First-principles data

transition-state theory on r2SCAN+rVV10 predicts that the reaction [C8H11O2Si]* + HfCp(NMe2)3 → NMe2* + [C8H11O2Si]Hf(C5H5)(NMe2)2* (HfCp(NMe2)3 = (cyclopentadienyl)tris(dimethylamido)hafnium) at a full inhibitor layer of trimethoxy(phenyl)silane (bound by SiPh(OMe)3 + H* → SiC8H11O2* + CH4O; 2.5 per nm²) on amorphous HfO2 surface bearing 6.7 OH groups per nm² (1.19 nm² cell, gas at 10 Pa) (remark: not checked against measurements; from a constrained structure, not a true saddle; one patch of a glass that a learned potential made; the final products' energy is unknown; with estimated vibrations) has a log10 of the net rate per site in s⁻¹, ignoring competing reactions (150 °C) of -45.5, a log10 of the net rate per site in s⁻¹, ignoring competing reactions (250 °C) of -38.2 and a log10 of the net rate per site in s⁻¹, ignoring competing reactions (350 °C) of -33.2.